1. wz-Al0.75Sc0.25N with a cation-site Y concentration of 8.33%, (0001) film, -2% biaxial strain, one Al32Sc12Y4N48 SQS, single-domain: GGA-PBEsol (remark: not checked against measurements) elastic stiffness C11 291 GPa, elastic stiffness C12 160 GPa, elastic stiffness C13 129 GPa, elastic stiffness C33 240 GPa, elastic stiffness C44 75 GPa
2. Mo(110) (clean surface), reaction Hf(NMe2)4 → C8H23HfN4* + H* (by C-H scission; Hf(NMe2)4 = tetrakis(dimethylamido)hafnium) at a full inhibitor layer of butanal (bound by butanal → C4H7O* + ½ H2; 5.9 per nm²), less one molecule per cell,, in-plane cell area 1.54 nm², pressure of the gas 10 Pa: transition-state theory on optB88-vdW//r2SCAN+rVV10 (remark: not checked against measurements; a product has no bond to the surface, and might desorb; assumes that the H is carried off; with estimated vibrations) base-10 logarithm of the per-site net rate in s⁻¹ at 150 °C, assuming no competing reactions -19.8, base-10 logarithm of the per-site net rate in s⁻¹ at 250 °C, assuming no competing reactions -17.2, base-10 logarithm of the per-site net rate in s⁻¹ at 350 °C, assuming no competing reactions -15.4
3. SiO2(101) (α-cristobalite, single SiOH: 4.9 nm⁻²), O atom (in C9H24HfN3O3; bonded to H and O) of the adsorbed product of the step O-Hf(NEtMe)3* + O3 → O-Hf(NEtMe)2(NMeCHMe-OOOH)* (earlier: Hf(NEtMe)4 binds at O-H and loses NEtMe as HNEtMe), adsorption density 0.61 nm⁻²: r2SCAN ΔSCF on r2SCAN+rVV10 geometries (remark: its lab check passed, but had no case like this; the product may have lower forms; less sure, as electrons probably drifted into a level that the hole pulls down) O 1s core-electron binding energy (CEBE) from the adsorbate-free substrate's vacuum level on a scale anchored to one measured line 539.70 eV, O 1s BE shift from the substrate signal 1.73 eV, final-state term of ΔEB(O 1s) relative to the substrate peak -0.35 eV
4. Ru(0001) surface with a 1/4 ML p(2×2) oxygen adlayer in hcp hollow sites, surface Ru atom (bonded to O and 9 Ru, and to Br of the adsorbate; 1.1 Å below the adsorbate-free surface's top heavy atom; one of 5 alike) beside reacted Br2 (split into 2 × Br (on Ru)), adsorption density 0.99 nm⁻²: PBEsol ΔSCF on r2SCAN+rVV10 geometries (remark: other products may be lower) Ru 3d5/2 binding energy (referenced to the Fermi level, calibrated to one measured line) 280.20 eV, Ru 3d5/2 BE shift from the substrate signal 0.21 eV
5. amorphous TiO2 with 4.1 OH per nm², reaction O-H* + HfCl4 → O-HfCl3* + HCl at a full inhibitor layer of (dimethylamino)trimethylsilane (bound by SiMe3(NMe2) + H* → SiC3H9* + C2H7N; 3.4 per nm²), less one molecule per cell,, 1.46 nm² cell, gas at 10 Pa: transition-state theory on optB88-vdW//r2SCAN+rVV10 (remark: not checked against measurements; one patch of a glass that a learned potential made; with estimated vibrations) Arrhenius Ea of the reaction from the adsorbed state at 250 °C 0.80 eV, log k (base 10, k in s⁻¹) for the surface reaction from the adsorbed state at 250 °C 5.4, log10 kr (reverse reaction, kr in s⁻¹) at 250 °C 9.8, log10 of the reaction probability per impingement at T = 250 °C 0.0
6. a-InGaZnO4 (cooling rate 270 K/ps), In atom (bonded to 6 O; 2.68 Å from the defect) at an O vacancy holding one H (charge +1; as H on metal; the missing O was bonded to 2 In and 2 Zn; nearest metals Zn at 1.8 Å, Zn at 1.8 Å, In at 2.6 Å, In at 2.7 Å and Ga at 2.8 Å): LAK on r2SCAN geometries (remark: such values missed their lab check, which had only other elements; a learned potential made the glass) C_Q (e²qQ/h) of ¹¹⁵In 327 MHz
7. CHC* on Al/Ir-terminated IrAl(110): r2SCAN+rVV10//rev-vdW-DF2 (remark: the same calculation in rev-vdW-DF2 missed its lab check) E_f (vs. CH4(g), H2(g)) 3.02 eV
8. V2N in P-31m: PBEsol on rescaled r2SCAN geometries formation energy from the elements -1.1 eV/atom [experimental value: formation enthalpy -264.5 kJ/mol (298 K)]
9. S-substitutional Pb in freestanding ML 2H-WS2: HSE (remark: not checked against measurements) formation energy when neutral (from fcc Pb and α-S) 3.27 eV
10. a-Ta2O5 with an OH site density of 4.7 sites/nm², reaction O-H* + Ru(EtCp)2 → O-Ru(EtCp)* + EtCpH (Ru(EtCp)2 = bis(ethylcyclopentadienyl)ruthenium) at a full inhibitor layer of acetylacetone (enol) (bound by Hacac + OH* → C5H7O2* + H2O; 3.1 per nm²), in-plane cell area 1.27 nm², pressure of the gas 10 Pa: transition-state theory on r2SCAN+rVV10 (remark: not checked against measurements; crowded by its periodic images; no saddle was found; one patch of a glass that a learned potential made; the products lie above the transition state; the slab has a lower form; with estimated vibrations) base-10 logarithm of the per-site net rate in s⁻¹ at 150 °C, assuming no competing reactions -15.1, base-10 logarithm of the per-site net rate in s⁻¹ at 250 °C, assuming no competing reactions -12.6, base-10 logarithm of the per-site net rate in s⁻¹ at 350 °C, assuming no competing reactions -10.8
11. amorphous 1:2:1 indium-gallium-zinc oxide, O atom (bonded to 1 In and 2 Ga at 1.86 to 2.14 Å), pristine structure from quench run 4: r²SCAN (remark: such values missed their lab check; a learned potential made the glass) C_Q(¹⁷O) 6.53 MHz, electric-field-gradient (EFG) asymmetry η 0.08
12. La/Ta co-substituted Hf0.5Zr0.5O2 (monoclinic, P21/c) with cation fractions of 6.25% and 6.25%, respectively, zero pressure, one Hf14Zr14La2Ta2O64 SQS: r2SCAN+rVV10 lattice angle β 98.8 °, average volume per cation 35.22 Å³
13. Cu in Fm-3m, Fe in solid solution: optB86b-vdW on r2SCAN geometries (remark: the same calculation in r2SCAN missed its lab check on differences between solutes) Q_vac (equilibrium, from the most stable site) 1.92 eV
14. gas-phase reaction CuCp(vtms) → CuCp + SiMe3(vinyl), vtms: vinyltrimethylsilane: r2SCAN-D4//PBE0-D3(BJ) (remark: this method missed its lab check) bond dissociation energy at 298 K (as an enthalpy) 232.4 kJ mol⁻¹
15. 4H-SiC, germanium–vacancy complex (Ge_Si–V_C), 4H polytype, charge +1, spin 1/2, on the hexagonal site of Si and the quasi-cubic site of C, about Cs symmetry, nucleus: Ge with 3 C at 1.95 to 2.01 Å, part of the defect, 3.12 Å from the atom with the most spin: DD-PBE0 on HSE06 geometries (remark: the isotropic part lacks core polarization) ⁷³Ge isotropic HF parameter a -83.5 MHz, anisotropic ⁷³Ge hyperfine coupling constant b (A∥ = a + 2b) -7.01 MHz
16. Y- and Nb-codoped o-HfO2 (Pca2₁), Y at 6.25% and Nb at 6.25% of the cation sublattice, zero external stress, single Hf28Y2Nb2O64 SQS cell, concerted ferroelectric switching via tetragonal geometry: HSE06 on r2SCAN+rVV10 geometries (remark: not checked against measurements) polarisation switching barrier 58.9 meV per formula unit
17. the reaction N2H4* → NH2NH* + H* on Ir(111) precovered with 13.6 F per nm², 1.03 nm² cell: rev-vdW-DF2 (remark: this method missed its lab check on clean surfaces' barriers) forward activation barrier from the adsorbed reactant 2.35 eV, reverse barrier height, Eb,rev, from products at infinite separation on the surface 1.12 eV, ΔETS relative to the clean surface (gas-phase reference for both) -1.15 eV
18. TiN (100) surface, bare before adsorption, with 8.4 × 10¹⁴ H atoms/cm² adsorbed, reaction 1/2 H2(g) → H(surface), 0.71 nm² surface cell: RPBE//r2SCAN+rVV10 (remark: not checked against measurements; a rebuilt layer, which a real surface needn't reach) ΔEr averaged over coverage from 0 to this value 0.12 eV, average ΔE of reaction over the coverage range from 5.6 per nm² to the present coverage -0.09 eV
19. polar orthorhombic (Pca21) ZrO2 with Mg on 3.12% of the cation sites and compensating vacancies on 1.56% of the O sites, (001) growth plane, -2% biaxial strain, disorder represented by a single quasi-random Zr31MgO63 supercell: r²SCAN (remark: not checked against measurements) a-axis lattice constant 5.171 Å, cell parameter b 4.969 Å, cell length c 5.173 Å
20. polar orthorhombic (Pca21) HfO2 with Zr on 50% of the cation sites, unstressed, one Hf16Zr16O64 special quasi-random structure, single-domain, long axis labelled 1, positive 3 along the polarization relative to the fluorite parent phase: GGA-PBEsol (remark: not checked against measurements) elastic stiffness C44 87 GPa, elastic stiffness C55 89 GPa, elastic stiffness C66 128 GPa
21. W(110) (clean surface), reaction Hf(NO3)4 → HfN4O12* (with its ring open) at a full inhibitor layer of acetic acid (bound by AcOH → C2H3O2* + ½ H2; 7.4 per nm²), 1.48 nm² supercell: optB88-vdW//r2SCAN+rVV10 (remark: not checked against measurements; a higher saddle may lie on the way; an unconfirmed saddle; its electronic state is in doubt; other bonds change too; the inhibitors move aside, over an unknown barrier) apparent activation energy relative to the separated reactants -0.73 eV
22. CoAl in Pm-3m, V_Al–S complex: PBEsol on rescaled r2SCAN geometries (remark: not checked against measurements; run without spin, though r2SCAN would give the crystal moments; the small cell strains the interstitial, raising its energy) log10 of the vacancy concentration per host atom required to trap 50% of the S at 100 °C -80.2, log10 of the vacancy concentration per host atom required to trap 50% of the S at 400 °C -44.5, log10 of the vacancy concentration per host atom required to trap 50% of the S at 800 °C -28.0
23. thin melt-and-quench TiN overlayer on the (211) surface of bcc Mo, layer atom density 44 per nm², sample mean (N = 2), simulation cell area 146 Å²: LAK + Boltzmann transport (remark: the same calculation in r2SCAN missed its lab check; a learned potential made the layer; so thin a layer can crystallize, which makes the result depend on the cell) diffuse scattering fraction 1 - p (0 for specular scattering) 0.747, resistivity increase due to surface scattering times film thickness, per surface, for thick films, averaged over the direction of current flow 8.86 μΩ cm nm, one surface's contribution to (ρ − ρ0)d in a thick film with current along [1-1-1] 7.90 μΩ cm nm, one surface's contribution to (ρ − ρ0)d in a thick film with current along [01-1] 9.82 μΩ cm nm
24. Mg2Au in Pnma, crystal structure from r2SCAN, cell edges b, a, c in order of increasing length: r2SCAN with spin–orbit coupling + Boltzmann transport with a constant mean free path (remark: the same calculation in r2SCAN missed its lab check; a component's sign depends on the scattering that is assumed) 295 K ordinary Hall coeff. (low field, B along a, − for electrons, + for holes) 0.756 ×10⁻¹⁰ m³/C, low-field Hall coefficient R0 for H ∥ b at T = 295 K -0.004 ×10⁻¹⁰ m³/C, weak-field ordinary Hall constant at 295 K for a c-axis field (positive if hole-like) 1.61 ×10⁻¹⁰ m³/C, direction-averaged ordinary low-field Hall coefficient RH at 295 K (negative for electrons) 0.788 ×10⁻¹⁰ m³/C
25. wz-ZnO with a cation-site Cd concentration of 33.3%, stress-free, one Zn32Cd16O48 SQS, most favourable unconstrained ferroelectric reversal path identified in a cell of 48 f.u.: DFT-LDA (remark: not checked against measurements) polarisation switching barrier 56.6 meV per formula unit
26. amorphous Al2SiO5, reaction Si-O + NH3 → Si-NH2 + H-O of one molecule with one Si-O bond, at one 1.61 Å bond picked for a low transition state, with the attacked Si bonded to 4 O, and the leaving O to 1 Si and 1 Al at an angle of 122° to the bond: PBE0-D3(BJ) on r2SCAN+rVV10 geometries (remark: the same calculation in r2SCAN+rVV10 missed its lab check on reaction energies; a learned potential made the glass; other bonds change too; the search is unsure in glasses with a metal; the attacked bond doesn't fully break) reaction energy relative to the gas-phase molecule and the pristine glass (negative = exothermic) 0.34 eV
27. solid Co(C8H12)(C9H7) (C8H12 has SMILES CC1=C(C)C(C)=C1C, C9H7 has SMILES c1cc[c-]2cccc2c1), P21 molecular crystal, primitive cell of 2 formula units: r2SCAN-D4//rev-vdW-DF2 (remark: the same calculation in rev-vdW-DF2 missed its lab check on differences between like compounds; melting and decomposition are ignored; this method overstates metal-organics' vapor pressures, on average over tenfold; a very soft mode may overstate the entropy and pressure) log10 VP (Pa, 25 °C) 0.9, log10 VP (Pa, 75 °C) 3.1, log10 VP (Pa, 125 °C) 4.8, sublimation temperature T_sub at a vapour pressure of 1 mmHg 324 K
28. gaseous AgO, name: silver monoxide: ωB97X-D3(BJ) zero-point vibrational energy (ZPVE) 0.031 eV, vibrational frequency (harmonic) 496 cm^-1
29. V_O in a stack of (010) m-HfO2 between W(110) electrodes, interface #2, 4.4 Å from the electrode's outermost atomic layer, in the monoclinic phase of HfO2, CN = 3 (Hf), 9.4×10¹³/cm²: r²SCAN (remark: one site in one model; only metastable here; not checked against measurements) E^f at EF of the metal electrode, vs. O2 molecules 6.49 eV, gettering energy of this site's O into interior interstitial sites of the electrode (negative = favorable) 6.77 eV, ΔE_seg of O from this site to the nearer interface (negative = favourable) 2.06 eV
30. He + Sr system (two neutral atoms in free space), lowest potential curve found, separated-atom asymptote set to zero: scalar-relativistic r2SCAN (remark: not checked against measurements) E_int at R = 1.3 Å 8.872 eV, E_int at R = 1.4 Å 6.243 eV, E_int at R = 1.5 Å 4.399 eV, E_int at R = 1.6 Å 3.119 eV, E_int at R = 1.8 Å 1.635 eV, E_int at R = 2 Å 0.943 eV
31. alpha-SnO in P4/nmm, strontium dopant on a tin site (Sr_Sn): r2SCAN+rVV10 with HSE06 band edges (remark: this method missed its lab check) only stable charge state 0.00 e
32. Pt(cod) adsorbed on Pt(111), cod: 1,5-cyclooctadiene: rev-vdW-DF2 minimum Pt-Pt bond length between adsorbate and surface 2.58 Å, length of the longest Pt-C bond within the adsorbed species 2.20 Å, r_max(C–C), adsorbate-internal bonds 1.55 Å